crystal; space group; method; m_e* [m_e]
Ga2CaBa2P4; C2/m, No. 12; r²SCAN+rVV10; 0.33
Be2(BO3)Cl; R-3c; DFT-r2SCAN; 0.52